Relaxed structures from a DFT study of the gas-phase protolysis SiH(CH3)(OH)2 + H2O → SiH(OH)3 + CH4

They can include metastable forms and fragments. Learned potentials proposed many of the starting structures.

The reactants' complex (1 C, 8 H, 3 O and 1 Si atoms, singlet), relaxed in ωB97X-D3(BJ):
13
pbc="F F F"
C -0.252 -1.542 -0.671
H -0.327 -2.491 -0.118
H -1.251 -1.081 -0.694
H 0.05 -1.764 -1.706
Si 0.963 -0.407 0.147
H 2.337 -0.963 0.192
O 0.955 0.978 -0.792
H 1.677 1.595 -0.634
O 0.581 -0.059 1.703
H -0.243 0.443 1.797
O -1.421 1.733 0.639
H -2.289 1.812 0.229
H -0.78 1.745 -0.093
